[LAK on r2SCAN geometries] amorphous In-Ga-Zn-O (In:Ga:Zn = 10:1:1), In atom (bonded to 5 O; 3.61 Å from the defect) at an O vacancy (charge 0; the missing O was bonded to 2 In and 1 Ga; nearest metals In at 1.7 Å, In at 1.8 Å, Ga at 2.2 Å, In at 3.6 Å and Zn at 3.8 Å) (remark: such values missed their lab check, which had only other elements; a learned potential made the glass; it may ionize in a larger cell): quadrupole coupling C_Q of ¹¹⁵In = -127 MHz
[LAK on r2SCAN geometries] amorphous In-Zn oxide (In:Zn = 1:3), In atom (bonded to 5 O; 2.82 Å from the defect) at an O vacancy (charge +2; the missing O was bonded to 3 In and 1 Zn; nearest metals Zn at 1.7 Å, In at 2.6 Å, In at 2.7 Å, In at 2.8 Å and Zn at 3.2 Å) (remark: such values missed their lab check, which had only other elements; a learned potential made the glass; includes a lasting rearrangement of the glass): quadrupole coupling C_Q of ¹¹⁵In = 252 MHz
[r²SCAN] non-crystalline InGaZnO4 formed by cooling at 270 kelvin per picosecond, In atom (bonded to 5 O; 2.68 Å from the defect) at interstitial H (charge +1; as a hydroxyl; nearest metals Ga at 2.6 Å, Zn at 2.7 Å, In at 2.7 Å, In at 3.0 Å and In at 3.0 Å) (remark: such values missed their lab check, which had only other elements; a learned potential made the glass; includes a lasting rearrangement of the glass): quadrupole coupling C_Q of ¹¹⁵In = 155 MHz, field-gradient asymmetry η = 0.84
[LAK on r2SCAN geometries] amorphous In-Zn oxide (In:Zn = 1:1), In atom (bonded to 6 O; 3.51 Å from the defect) at interstitial H (charge -1; as a hydroxyl; nearest metals Zn at 2.0 Å, In at 2.4 Å, In at 2.7 Å, In at 2.7 Å and In at 3.0 Å) (remark: such values missed their lab check, which had only other elements; a learned potential made the glass; metals trap two of the electrons, and in HSE06 such forms are almost never as stable as charge +1): quadrupole coupling C_Q of ¹¹⁵In = 186 MHz
[LAK on r2SCAN geometries] amorphous indium-gallium oxide (1:1 In:Ga), In atom (bonded to 5 O; 2.87 Å from the defect) at interstitial H (charge +1; as a hydroxyl; nearest metals Ga at 2.4 Å, In at 2.6 Å, In at 2.6 Å, In at 2.9 Å and In at 3.2 Å) (remark: such values missed their lab check, which had only other elements; a learned potential made the glass): quadrupole coupling C_Q of ¹¹⁵In = -182 MHz
[LAK on r2SCAN geometries] amorphous In-Ga-Zn-O (In:Ga:Zn = 2:1:3), In atom (bonded to 5 O; 3.90 Å from the defect) at an O vacancy holding one H (charge +1; as H on metal; the missing O was bonded to 1 In, 2 Ga and 1 Zn; nearest metals Ga at 1.8 Å, Zn at 2.0 Å, Ga at 2.3 Å, In at 2.6 Å and In at 3.3 Å) (remark: such values missed their lab check, which had only other elements; a learned potential made the glass): quadrupole coupling C_Q of ¹¹⁵In = 278 MHz
[HSE06 on r2SCAN geometries] amorphous indium-gallium oxide (3:1 In:Ga), In atom (bonded to 6 O; 3.46 Å from the defect) at interstitial H (charge -1; as a hydroxyl; nearest metals Ga at 2.4 Å, Ga at 2.5 Å, In at 2.7 Å, Ga at 2.8 Å and In at 3.0 Å) (remark: such values missed their lab check, which had only other elements; a learned potential made the glass; it may ionize in a larger cell; metals trap two of the electrons, and in HSE06 such forms are almost never as stable as charge +1; includes a lasting rearrangement of the glass): quadrupole coupling C_Q of ¹¹⁵In = 124 MHz
[HSE06 on r2SCAN geometries] glassy In2O3, In atom (bonded to 4 O and 1 H; to 5 O without the defect; 1.90 Å from the defect) at interstitial H (charge -1; as H on metal; nearest metals In at 1.9 Å, In at 1.9 Å, In at 2.6 Å, In at 2.6 Å and In at 3.8 Å) (remark: such values missed their lab check, which had only other elements; a learned potential made the glass; usually not the lowest form at this charge): quadrupole coupling C_Q of ¹¹⁵In = 315 MHz
[HSE06 on r2SCAN geometries] amorphous In-Ga-Zn-O (In:Ga:Zn = 4:2:3), In atom (bonded to 6 O; 3.33 Å from the defect) at an O vacancy holding one H (charge +1; as H on metal; the missing O was bonded to 2 In and 2 Ga; nearest metals Ga at 1.8 Å, Ga at 2.1 Å, In at 2.5 Å, In at 2.5 Å and Zn at 3.2 Å) (remark: such values missed their lab check, which had only other elements; a learned potential made the glass): quadrupole coupling C_Q of ¹¹⁵In = -275 MHz
[r²SCAN] amorphous In-Ga-Zn-O (In:Ga:Zn = 2:1:1), In atom (with a share of the trapped electrons; neighbours O at 2.11, 2.22, 2.23 and 2.42 Å; nearest metal Zn at 2.56 Å; 2.94 Å from the defect) at an O vacancy holding one H (charge -1; as H on metal; the missing O was bonded to 2 In and 2 Zn; nearest metals Zn at 1.5 Å, Zn at 2.1 Å, In at 2.5 Å, In at 2.5 Å and In at 2.9 Å) (remark: such values missed their lab check, which had only other elements; a learned potential made the glass; it may ionize in a larger cell; metals trap two of the electrons, and in HSE06 such forms are almost never as stable as charge +1; includes a lasting rearrangement of the glass): quadrupole coupling C_Q of ¹¹⁵In = 375 MHz, field-gradient asymmetry η = 0.56
[HSE06 on r2SCAN geometries] amorphous In-Ga-Zn-O (In:Ga:Zn = 3:1:1), In atom (bonded to 5 O; 3.89 Å from the defect) at interstitial H (charge -1; as H on metal; nearest metals Ga at 1.6 Å, Ga at 2.1 Å, Ga at 3.1 Å, In at 3.2 Å and In at 3.2 Å) (remark: such values missed their lab check, which had only other elements; a learned potential made the glass; usually not the lowest form at this charge): quadrupole coupling C_Q of ¹¹⁵In = 190 MHz
[HSE06 on r2SCAN geometries] amorphous In-Ga-Zn-O (In:Ga:Zn = 1:1:2), In atom (bonded to 6 O; 3.52 Å from the defect) at an O vacancy holding one H (charge -1; as H on metal; the missing O was bonded to 2 In and 2 Zn; nearest metals Zn at 1.6 Å, In at 1.9 Å, Zn at 2.3 Å, In at 2.8 Å and Zn at 3.5 Å) (remark: such values missed their lab check, which had only other elements; a learned potential made the glass; metals trap two of the electrons, and in HSE06 such forms are almost never as stable as charge +1; the sign means little, as η is near 1): quadrupole coupling C_Q of ¹¹⁵In = -179 MHz
[LAK on r2SCAN geometries] amorphous In-Ga-Zn-O (In:Ga:Zn = 4:1:1), In atom (bonded to 6 O; 3.77 Å from the defect) (the lower in coupling of 2 such) at an O vacancy (charge +2; the missing O was bonded to 2 In, 1 Ga and 1 Zn; nearest metals Ga at 2.3 Å, In at 2.3 Å, In at 2.5 Å, Zn at 2.7 Å and In at 3.6 Å) (remark: such values missed their lab check, which had only other elements; a learned potential made the glass; includes a lasting rearrangement of the glass): quadrupole coupling C_Q of ¹¹⁵In = -113 MHz
[HSE06 on r2SCAN geometries] amorphous In-Ga-Zn-O (In:Ga:Zn = 3:1:2), In atom (bonded to 4 O at 1.99 to 2.17 Å), pristine, quenched model 4 (remark: such values missed their lab check, which had only other elements; a learned potential made the glass): quadrupole coupling C_Q of ¹¹⁵In = -384 MHz
[HSE06 on r2SCAN geometries] amorphous In-Ga oxide (In:Ga = 2:1), In atom (bonded to 6 O; 3.26 Å from the defect) at an O vacancy (charge +2; the missing O was bonded to 1 In and 2 Ga; nearest metals Ga at 2.1 Å, In at 2.4 Å, Ga at 2.6 Å, In at 3.3 Å and In at 3.3 Å) (remark: such values missed their lab check, which had only other elements; a learned potential made the glass): quadrupole coupling C_Q of ¹¹⁵In = 236 MHz